formula & space group & theory & result \\
\hline
La3MgN3 & P4/mmm & r²SCAN & density of electronic states at εF 0.41 per eV per atom \\
LaCr4Am3O12 & Pm & r2SCAN+U & heat of formation -2.97 eV atom⁻¹ \\
CdNa₂S₄Sn & I4̄, no. 82 & GW (G0W0@r2SCAN) & theoretical VBM–CBM gap 3.60 eV \\
Cu₃Ga₂Y₂ & C2/m, no. 12 & r²SCAN & C11 148 GPa; C12 68.9 GPa; C13 46.8 GPa; C22 152 GPa; C23 62.2 GPa; C33 166 GPa \\
MgZn & Cmmm, no. 65 & r²SCAN & real part of the dielectric function at 633 nm -30; dielectric loss factor ε″ at 633 nm wavelength 19 \\
NO₆TeY & Cmce, no. 64 & r2SCAN+rVV10 & volume 14.2 Å³/atom \\
BaCu₃Si₂ & C2/m, no. 12 & r²SCAN & real part of the dielectric function at 633 nm -2.5; dielectric loss factor ε″ at 633 nm wavelength 13 \\
BO₈Si₃Tl & P1̄, no. 2 & HSE & theoretical VBM–CBM gap 5.74 eV \\